Computed values

silicon carbide (SiC) (P3m1) by EV93 => direction-averaged hole mass m_h (harmonic mean) 0.580 mₑ, median energy of optical transitions 7.583 eV; vs measured: SiC (alpha, wurtzite, P63mc): hole mass = 1 m_e (300 K)
PtSnS4 (P-3m1) by r2SCAN+rVV10 => direction-averaged hole mass m_h (harmonic mean) 1.069 mₑ
Ba5P2OSe (P4/mmm) by DFT (LDA) => direction-averaged hole mass m_h (harmonic mean) 0.295 mₑ
SnPbLi2S2Se2 (P2), P2 order with 44% unlike pairs by HLE16 => direction-averaged hole mass m_h (harmonic mean) 0.976 mₑ